Calculated properties

| Crystal | Symmetry | Case | Theory | Remark | ω_max(Γ) [1/cm] |
|---|---|---|---|---|---|
| rhombohedral LuRbSe2 | #166 | uniaxially strained by +3% along [0001] | SevenNet-0+D3(BJ) (machine-learned potential) | without LO-TO splitting | 165 |
| GeSSe | - | sheet, +3% biaxial strain in its plane | SCAN | without LO-TO splitting | 356 |
| WO3 | Pm-3m | - | GGA-PBE | without LO-TO splitting | 548 |
| TaCu | Cmmm | on the lattice of TaAg | GGA-PBE | without LO-TO splitting | 110 |